DFT results

- CaBi2S4 [R-3m]: mBEEF (remark: doubtful: it includes the strain energy of another functional's geometry) E_form -0.89 eV per atom
- AlVO4 (aluminum orthovanadate) [Cmcm]: DFT (r2SCAN) E_form -2.88 eV per atom